First-principles data

Crystal & Space group & Case & Method & Density of states within about 0.2 eV of the Fermi energy [states/eV per atom] \\
\hline
tetragonal Nb4VGa3 (100) surface & #140 & film 10.1 angstroms in thickness & PBEsol & 0.994 \\